Calculated properties

At the HSE06 at r2SCAN's lattice level, Si on N's site next to Ti on Si's site in beta-Si3N4 in P63/m (charge +2, Cs symmetry) (remark: the ground state's spin is unsure) shows a shortest Si–N bond length at the defect of 1.666 angstrom.